Simulation summary

Rh2O3(II)-type alumina, vanadium atom occupying an Al lattice site, site fraction 1/16
functional: vdW-DF
theoretical electronic gap between occupied and empty levels: 0.444 eV

Ga3PAsSb (Pmn2_1), neutral As antisite on the Ga site (next to 1 P and 3 Sb), 24-atom supercell
functional: hybrid DFT (HSE06)
theoretical electronic gap between occupied and empty levels: 0.176 eV

Cs3CdCl5 (I4/mcm), neutral Cl monovacancy (6-fold site), 36-atom supercell
functional: PBE0-1/3
theoretical electronic gap between occupied and empty levels: 2.883 eV
total spin moment m_s of the cell: 1 μ_B
maximum atom-resolved spin moment: 0.254 μ_B

Hf2SnSSe5 (P3m1), neutral Se monovacancy (site 2 of 5), 36-atom supercell
functional: r2SCAN+D3(BJ)
remark: doubtful: the moment doesn't fit the electron count, so bands are partly filled on this k-mesh
theoretical electronic gap between occupied and empty levels: 0.000 eV
theoretical largest E_g near the Fermi energy: 0.205 eV

Tl2HgSe2 (P2_1/c), neutral native Hg interstitial, 30-atom supercell
functional: hybrid DFT (HSE06)
theoretical electronic gap between occupied and empty levels: 0.000 eV

Al3B2As5 (R3m), neutral B vacancy (site 1 of 2), 70-atom cell
functional: DFT-PBEsol
theoretical electronic gap between occupied and empty levels: 0.000 eV

Mg2CdHgTe4 (P3m1), Ga atom occupying a Hg lattice site, site fraction 1/4
functional: DD-PBE0
theoretical electronic gap between occupied and empty levels: 0.000 eV

indium monotelluride-I
functional: r2SCAN+SOC
theoretical electronic gap between occupied and empty levels: 0.190 eV

MgCd5Se4Te2 (P3m1), Cl atom occupying a Se lattice site (site 3 of 4), site fraction 1/12
functional: DFT (r2SCAN)
theoretical electronic gap between occupied and empty levels: 0.000 eV

ZnVO3 (Cmcm), Cl atom occupying an O lattice site (4-fold site), site fraction 1/18
functional: DD-PBE0
theoretical electronic gap between occupied and empty levels: 1.151 eV
total spin moment m_s of the cell: 7 μ_B
maximum atom-resolved spin moment: 1.713 μ_B

Hg2STe (I-42d)
functional: MS1
theoretical electronic gap between occupied and empty levels: 0.025 eV

Cu2HgI4 (copper(I) tetraiodomercurate(II)) (P-42m), neutral Hg antisite on the I site, 28-atom supercell
functional: hybrid DFT (HSE06)
theoretical electronic gap between occupied and empty levels: 0.000 eV

galena (lead sulfide) (Fm-3m), Sb atom occupying a S lattice site, 12.5% Sb-doped
functional: DFT (LDA)
theoretical electronic gap between occupied and empty levels: 0.000 eV

In3Ga5As8 (Fmm2), Sn substituting for As (next to 4 Ga), 1 in 16
functional: SOGGA
theoretical electronic gap between occupied and empty levels: 0.000 eV

β-copper(II) orthovanadate, Ag atom occupying a Cu lattice site (site 2 of 2), site fraction 1/6
functional: hybrid DFT (HSE06)
remark: not the ground state
theoretical electronic gap between occupied and empty levels: 2.000 eV
total spin moment m_s of the cell: 4 μ_B
maximum atom-resolved spin moment: 0.742 μ_B

beta-cobalt sulfate, N atom occupying an O lattice site (3-fold site), site fraction 1/32
functional: PBE0
remark: not the ground state
theoretical electronic gap between occupied and empty levels: 2.882 eV
total spin moment m_s of the cell: 25 μ_B
maximum atom-resolved spin moment: 2.765 μ_B

MnTe2S6 (C2/m), neutral Mn antisite on the Te site, 27-atom supercell
functional: r2SCAN+rVV10
theoretical electronic gap between occupied and empty levels: 0.128 eV

Mg3Cd4S4Se3 (P1), Bi substituting for S (next to 1 Cd and 3 Mg), 1 in 8
functional: WC
theoretical electronic gap between occupied and empty levels: 0.124 eV

In5AsSb4 (Cm), neutral Sb vacancy (site 2 of 2), 30-atom cell
functional: hybrid DFT (HSE06)
theoretical electronic gap between occupied and empty levels: 0.000 eV

Th3P4-type Th3Sb4, neutral Th monovacancy, 28-atom supercell
functional: hybrid DFT (HSE06)
theoretical electronic gap between occupied and empty levels: 0.000 eV

Sr2B2S5 (P1), Sb atom occupying a S lattice site (site 5 of 5), site fraction 1/20
functional: WC
theoretical electronic gap between occupied and empty levels: 0.553 eV

BaAlGeF (P4/nmm), neutral Cu interstitial defect, 32-atom supercell
functional: hybrid DFT (HSE06)
theoretical electronic gap between occupied and empty levels: 0.000 eV

Ba2HfS4 (P2_1/m), As atom occupying a S lattice site (site 1 of 3), site fraction 1/16
functional: HISS
theoretical electronic gap between occupied and empty levels: 1.525 eV
total spin moment m_s of the cell: 1 μ_B
maximum atom-resolved spin moment: 0.454 μ_B

In6NP4As (P3m1), Sn atom occupying an In lattice site (site 2 of 6), site fraction 1/18
functional: DFT-PBEsol
theoretical electronic gap between occupied and empty levels: 0.000 eV